SiH3(NiPr2) adsorbed on hydroxylated monoclinic HfO2(-111), with 2.3 terminal OH, 2.3 bridging OH and 2.3 H2O per nm², coverage 0.76 per nm², intact
functional: RPBE-D3//r²SCAN+rVV10
remark: not checked against measurements
adsorption energy E_ads (negative = exothermic): -0.70 eV

bare bixbyite In2O3(111) surface, ligand transfer O* + BBr3 → O-BBr2* + Br*, which hands Br to a top In atom (originally bonded to 5 O), 1.78 nm² cell
functional: transition-state theory on RPBE//r²SCAN+rVV10
remark: not checked against measurements; a higher saddle may lie on the way; the barrier may be largely the molecule's release from another site; the ligand ends on another atom; the saddle covers only a later part of the step
log10(k/s⁻¹) from the adsorbed state at 150 °C: 5.5
log10(k/s⁻¹) from the adsorbed state at 250 °C: 7.0
log10(k/s⁻¹) from the adsorbed state at 350 °C: 8.0